When an H atom (neighbours Ga at 1.58 Å (which has 2 O); nearest O at 2.60 and 2.69 Å) at an O vacancy holding one H (charge 0; as H on metal; the missing O was bonded to 3 Ga; nearest metals Ga at 1.8 Å, Ga at 2.1 Å, Ga at 2.3 Å, Ga at 3.2 Å and Ga at 3.3 Å) in a-In-Ga-O (cation ratio In:Ga = 1:5) is calculated with r2SCAN (remark: a learned potential made the glass; it may ionize in a larger cell; this form is never the stable one in HSE06), the s-orbital spin population in the atom's PAW sphere is 0.021 electrons.
When the transition state for diffusion of C into the Si-terminated C54-TiSi2(111) surface (axes a < b < c, 1.5 C atoms/nm², between its most stable site up to 2.15 Å deep and that 2.15 to 4.3 Å deep) is calculated with rev-vdW-DF2 (remark: the clean surface is partly reconstructed), the maximum displacement of the host atoms is 0.52 Å and the deformation energy E_def of the host lattice is 1.33 eV.
We ran r2SCAN on Li on Al's site next to Ti on Al's site in wurtzite AlN (P63mc) (in its lowest form at each charge) (remark: not checked against measurements) and found that its relaxation volume ΔV_rel of the 0 charge state is 5.8 Å^3, its slope of the defect formation energy versus biaxial strain in the (001) plane (tensile positive) for charge state 0 is -207 meV/%, its rate of change of the formation energy with uniaxial-stress tensile strain along [100], q = 0, lowest value over orientations is -75 meV/% and its strain sensitivity of the defect formation energy under [100] uniaxial tensile stress, signed maximum over orientations (q = 0) is -73 meV/%.
We ran r2SCAN on an In atom (bonded to 5 O; to 6 O without the defect; 2.29 Å from the defect) at an O vacancy (charge 0; the missing O was bonded to 4 In; nearest metals In at 1.9 Å, In at 2.1 Å, In at 2.3 Å, In at 2.3 Å and In at 3.4 Å) in a-InGaZnO (In:Ga:Zn = 10:1:1) (remark: not checked against measurements; a learned potential made the glass; with the core hole its sign may differ) and found that its initial-state contribution to the In 1s binding energy shift from the average over In atoms in the defect-free film is 0.28 eV and its initial-state In 1s core-level binding energy shift relative to the same atom in the defect-free structure is 0.42 eV.
When Y3Ge5 (Fdd2, no. 43) (relaxed using the r2SCAN functional, a the shortest axis and b the longest) is calculated with PBEsol + Boltzmann transport with a constant mean free path (remark: not checked against measurements), the relative resistivity change in a transverse magnetic field (orbital effect, averaged over three axes, B times mean free path of 100 T nm) is 3.6 %, the relative resistivity change in a transverse magnetic field (orbital effect, averaged over three axes, B times mean free path of 1000 T nm) is 77 %, the orbital Δρ_∥/ρ_0 averaged over three axes at Bℓ = 100 T·nm is 1.2 % and the orbital Δρ_∥/ρ_0 averaged over three axes at Bℓ = 1000 T·nm is 17 %.
We ran PBEsol + Landauer transport on the B-doped (11-21)[1-100] symmetric tilt grain boundary in hcp Ru (interstitial, 2.39 solute atoms/nm²) (remark: the same calculation in r2SCAN missed its lab check on pure metals' clean boundaries; may not be converged) and found that its ΔRA relative to the clean boundary is 0.15 fΩ m², its RA product is 0.547 fΩ m², its 1 − T̄ (T̄ = mean electron transmission probability) is 46.1 % and its G/A (Landauer) is 0.8417 ×10¹⁵ S/m².
We ran B2GP-PLYP-D3(BJ)//ωB97X-D3(BJ) on the gas-phase electron-impact dissociative ionization MgO + e⁻ → O⁺ + Mg + 2e⁻ (remark: not checked against measurements) and found that its thermodynamic threshold energy at 0 K is 15.88 eV.
We ran ωB97M-V/SMD//B3LYP-D4 on the breaking of the Si-Sn bond in a cluster model of SiGeSn, SiF3-SnH3, on reaction with HF in the aqueous phase (1 M etchant, 3 more waters treated explicitly, associative channel) (remark: this method missed its lab check) and found that its gas-phase electronic contribution to the activation free energy at 25 °C is 52.2 kJ mol⁻¹, its implicit solvation term in ΔG‡ (25 °C) is -45.6 kJ mol⁻¹, its zero-point correction to the Gibbs free energy barrier at 25 °C is 2.8 kJ mol⁻¹, its thermal enthalpy contribution to the Gibbs free energy of activation at 25 °C is 0.1 kJ mol⁻¹ and its entropy term (-TΔS) of the free energy barrier at 25 °C is 50.1 kJ mol⁻¹.